{"formula": "MnFe₂CoNi₈", "sg": "P4/mmm, tetragonal", "case": "uniaxial strain ε = -4.5% along [001]", "xc": "PBEsol", "average DOS within approximately ±0.4 eV of the Fermi level [states/eV per atom]": 0.959, "spin polarisation near the Fermi level [%]": -39.84, "largest single-site spin moment (m_max) [μB]": 3.130}
{"formula": "ordered Zr₀.₇₅Ti₀.₂₅N", "sg": "I4/mmm, tetragonal", "xc": "LAK", "average DOS within approximately ±0.4 eV of the Fermi level [states/eV per atom]": 0.389}
{"formula": "nickel digermanide", "sg": "Cmce, orthorhombic", "case": "+2% (001) biaxial strain", "xc": "rVV10", "average DOS within approximately ±0.4 eV of the Fermi level [states/eV per atom]": 0.387}
{"formula": "PdTeSe", "sg": "P2₁/c, monoclinic", "xc": "PBE", "average DOS within approximately ±0.4 eV of the Fermi level [states/eV per atom]": 0.561}
{"formula": "MnFe2PdNi12", "sg": "R-3m", "xc": "r2SCAN", "average DOS within approximately ±0.4 eV of the Fermi level [states/eV per atom]": 0.736, "spin polarisation near the Fermi level [%]": -57.59, "largest single-site spin moment (m_max) [μB]": 3.506}
{"formula": "Si₆C₅Ge", "sg": "Pmm2, orthorhombic", "xc": "PBE", "average DOS within approximately ±0.4 eV of the Fermi level [states/eV per atom]": 0.076}
{"formula": "SnMoS4", "sg": "P21/m", "case": "-1.5% biaxial strain in the (001) plane", "xc": "vdW-DF-C09", "average DOS within approximately ±0.4 eV of the Fermi level [states/eV per atom]": 0.243}
{"formula": "RuCuAl₄", "sg": "P4/nmm, tetragonal", "case": "-1% (001) biaxial strain", "xc": "PBEsol", "average DOS within approximately ±0.4 eV of the Fermi level [states/eV per atom]": 0.423}
{"formula": "lead palladium oxide", "sg": "Imma, orthorhombic", "xc": "r2SCAN", "average DOS within approximately ±0.4 eV of the Fermi level [states/eV per atom]": 0.055}
{"formula": "HfTa₄NbC₆", "sg": "P3m1, trigonal", "xc": "WC", "average DOS within approximately ±0.4 eV of the Fermi level [states/eV per atom]": 0.305}
{"formula": "HfTiVN3", "sg": "P-3m1", "case": "P-3m1 order with 0% unlike pairs", "xc": "PBEsol", "average DOS within approximately ±0.4 eV of the Fermi level [states/eV per atom]": 0.521, "ΔE relative to the P3m1 configuration [meV per atom]": 5.688}
{"formula": "NbSn₃Se₈", "sg": "P6̄m2, hexagonal", "case": "uniaxial strain ε = -2.4% along [112̄0]", "xc": "rev-vdW-DF2", "average DOS within approximately ±0.4 eV of the Fermi level [states/eV per atom]": 0.508}
{"formula": "RuPdSn₈", "sg": "I4̄c2, tetragonal", "xc": "rev-vdW-DF2", "average DOS within approximately ±0.4 eV of the Fermi level [states/eV per atom]": 0.474}
{"formula": "KRu₄O₈", "sg": "I4/m, tetragonal", "case": "under uniaxial strain of +1% in the [001] direction, other dimensions fixed", "xc": "PBEsol", "average DOS within approximately ±0.4 eV of the Fermi level [states/eV per atom]": 0.688}
{"formula": "ThCr2Si2-type LaCo2P2", "sg": "I4/mmm", "case": "no spin", "xc": "AM05", "average DOS within approximately ±0.4 eV of the Fermi level [states/eV per atom]": 0.798, "ΔE vs. the FM-initialized calculation [meV per Co atom]": 1.59}
{"formula": "Rh2Al5", "sg": "P63/mmc", "xc": "PBE", "average DOS within approximately ±0.4 eV of the Fermi level [states/eV per atom]": 0.174}
{"formula": "WHfO₄", "sg": "P2/c, monoclinic", "xc": "LDA", "remark": "doubtful: the average over energy may be far from the value at the Fermi level itself, and can even change the other way", "average DOS within approximately ±0.4 eV of the Fermi level [states/eV per atom]": 0.257}
{"formula": "MoNbTi₂O₈", "sg": "C2/m, monoclinic", "case": "-2% (010) biaxial strain", "xc": "PBEsol", "average DOS within approximately ±0.4 eV of the Fermi level [states/eV per atom]": 0.433, "spin polarisation near the Fermi level [%]": 22.88, "largest single-site spin moment (m_max) [μB]": 1.347, "strain energy per atom [meV per atom]": 10.37, "mean in-plane stress σ∥ (positive = tensile) [GPa]": -7.316}
{"formula": "W₂NbMoGe₂Si₆", "sg": "Pm, monoclinic", "case": "+1% (001) biaxial strain", "xc": "PBEsol", "average DOS within approximately ±0.4 eV of the Fermi level [states/eV per atom]": 0.238, "strain energy per atom [meV per atom]": 3.862, "mean in-plane stress σ∥ (positive = tensile) [GPa]": 4.421}
{"formula": "Au₂CuInSn₄", "sg": "Pmn2₁, orthorhombic", "case": "at 0.5 GPa", "xc": "rSCAN", "average DOS within approximately ±0.4 eV of the Fermi level [states/eV per atom]": 0.371}
{"formula": "ZrMo₅N₆", "sg": "C2/m, monoclinic", "case": "+1% (010) biaxial strain", "xc": "PBE", "average DOS within approximately ±0.4 eV of the Fermi level [states/eV per atom]": 0.405}
{"formula": "Ni₈As₆BiSb", "sg": "Fmm2, orthorhombic", "case": "uniaxial strain ε = -1.5% along [001]", "xc": "LDA", "average DOS within approximately ±0.4 eV of the Fermi level [states/eV per atom]": 0.616}
{"formula": "Mo₂Si₅C₇", "sg": "R3m, rhombohedral", "case": "at 8 GPa", "xc": "PBE", "average DOS within approximately ±0.4 eV of the Fermi level [states/eV per atom]": 0.265}
{"formula": "Li₄Fe₃CoO₈", "sg": "R3̄m, rhombohedral", "case": "uniaxial strain ε = -0.5% along [0001]", "xc": "PBEsol", "remark": "doubtful", "average DOS within approximately ±0.4 eV of the Fermi level [states/eV per atom]": 0.494}